DFT results

LDA run on cubic HfB₁₂(001) surface (Fm3̄m), film 7.3 angstroms in thickness finished: work function = 5.57 eV